First-principles data

crystal & case & method & remark & segregation energy relative to the equivalent site in bulk RuAl (negative if bound), most stable site [eV] \\
\hline
Si-for-Al substitution at the Σ7 [-111] (321) symmetrical tilt GB of RuAl (CsCl prototype) & 1.0 solute atoms/nm² & RPBE & not checked against measurements & -0.25 \\